Calculated properties

ScZrC in P21/c, No. 14; DFT-r2SCAN; plasma frequency 2.77 eV; Fermi-surface rms average of v_F 2.67 ×10⁵ m/s; ρλ 18.8 ×10⁻¹⁶ Ω m²; smallest intraband plasma frequency 1.75 eV; maximum Drude plasma frequency 3.17 eV; ρ × λ (best axis) 14.2 ×10⁻¹⁶ Ω m²